First-principles data

[ωB97X-D3(BJ)] transition state of the gas-phase reaction Hf(MeCp)2(CH3)2 + cyclo[CH2SiH2CH2SiH2] → Hf(CH2SiH2CH2SiH2(cyclo[CHCHCHCHC(CH3)]))(MeCp)(CH3)2, singlet path; second reactant: a molecular model of a carbosilane ring of two Si; surface modeled: a low-k organosilicate (remark: another of the model's groups binds in the highest saddle, which may lie too low): Mayer bond order of the additional Hf–Si bond between the two reactants = 0.28, carbon–silicon interatomic distance for the additional bond joining the reactants = 2.52 Å, Mayer bond order of the additional C–Si bond between the two reactants = 0.24, Hirshfeld partial charge summed over the first reactant's atoms = 0.00 e